First-principles data

According to harmonic transition-state theory on optB88-vdW//rev-vdW-DF2, the reaction ZrI$_{4}$* + AlI$_{3}$* → AlI$_{4}$* + ZrI$_{3}$* on D0₂₃-structured ZrAl$_{3}$(110) with Al termination (remark: the same calculation in rev-vdW-DF2 missed its lab check on barriers; the path's real top is probably higher; only an estimate, as no saddle converged; further bonds break past the saddle) has a log10 of the forward rate constant in s⁻¹ (200 °C, per site at unit coverages) of 0.0, a log10 of the forward rate constant in s⁻¹ (300 °C, per site at unit coverages) of 2.4, a log10 of the forward rate constant in s⁻¹ (400 °C, per site at unit coverages) of 4.2 and a log10 of the backward rate constant in s⁻¹ (300 °C, per site at unit coverages) of 13.1.
At the harmonic transition-state theory on r2SCAN+rVV10//rev-vdW-DF2 level, the reaction AlH(Cp)* → Al(Cp)* + H* on Al-terminated Ni2Al3(10-11) (remark: the same calculation in rev-vdW-DF2 missed its lab check on barriers) shows a log10 of the forward rate constant in s⁻¹ (200 °C) of 10.0, a log10 of the forward rate constant in s⁻¹ (300 °C) of 10.8, a log10 of the forward rate constant in s⁻¹ (400 °C) of 11.4 and a log10 of the backward rate constant in s⁻¹ (300 °C, per site at unit coverages) of 9.3.
At the harmonic transition-state theory on rev-vdW-DF2 level, the reaction H2O2* → 2 OH* on Ir(111) precovered with 1.9 (MeCp) per nm² (1.61 nm² cell) (remark: this method missed its lab check on clean surfaces' barriers; no saddle was found on the path) shows a log10 of the forward rate constant in s⁻¹ (200 °C) of 13.0, a log10 of the forward rate constant in s⁻¹ (300 °C) of 13.1, a log10 of the forward rate constant in s⁻¹ (400 °C) of 13.1 and a log10 of the backward rate constant in s⁻¹ (300 °C, per site at unit coverages) of -8.9.
According to harmonic transition-state theory on r2SCAN+rVV10//rev-vdW-DF2, the reaction Si3H8* → SiH3SiH2SiH2* + H* on Si-terminated tetragonal MoSi2(112) precovered with 4.0 N(CH3)2 per nm² (1.24 nm² cell) (remark: the same calculation in rev-vdW-DF2 missed its lab check on clean surfaces' barriers) has a log10 of the forward rate constant in s⁻¹ (200 °C) of 4.0, a log10 of the forward rate constant in s⁻¹ (300 °C) of 5.5, a log10 of the forward rate constant in s⁻¹ (400 °C) of 6.5, a log10 of the backward rate constant in s⁻¹ (300 °C, per site at unit coverages) of 2.1 and a log10 of the reaction probability per collision from the gas (300 °C, if the layer doesn't block it) of -7.6.